compound & case & method & remark & Si 2p BE shift vs. the same atom without the defect [eV] \\
\hline
SiO2 on Si(001) & Si atom (bonded to 3 O at 1.63 to 1.64 Å and 1 Si at 2.42 Å; 1.4 Å from the defect's centre; 3.9 Å into the amorphous SiO2 from the interface) at an O vacancy (charge 0; 3.1 Å into the amorphous SiO2 from the interface) in a stack & HSE06 ΔSCF & atoms' shifts narrowly missed their lab check; one small model of the interface; the frozen core made Si's shifts 12% too large in test molecules & -0.70 \\